Q: What does r2SCAN ΔSCF on r2SCAN+rVV10 geometries give for a surface Mo atom (bonded to 10 Mo, and to N of the adsorbate; 0.1 Å above the adsorbate-free surface's top heavy atom; one of 3 alike) beside intact adsorbed NH on bare Mo(110) slab (θ = 0.89 nm⁻²)?
A: The core-level Mo 3d5/2 binding energy (from the Fermi level, calibrated to one measured line) is 227.91 eV, the core-level Mo 3d5/2 binding-energy shift (relative to the substrate's own line) is 0.02 eV, the initial-state part of the Mo 3d5/2 shift (relative to the substrate's own line) is 0.15 eV and the final-state (screening) part of the Mo 3d5/2 shift (relative to the substrate's own line) is -0.13 eV.